DFT results

Zn2Hg2CdSe5 (#160) was studied in B1WC, where its computed direct band gap equals 0.590 eV.
Ca3BSbO3 (P63/mmc) was studied in r²SCAN, where its computed direct band gap equals 2.832 eV.
Within PBE0, tetragonal BaPbO3 (I4/mcm) (-1% biaxial strain in the (100) plane) is found to have a computed direct band gap of 1.056 eV, a total energy per atom referenced to zero strain of 2.266 meV atom⁻¹ and a mean in-plane stress (negative in compression) of -2.395 GPa.
In5As4Sb (I-4m2) was studied in HSE12, where its computed direct band gap equals 0.458 eV.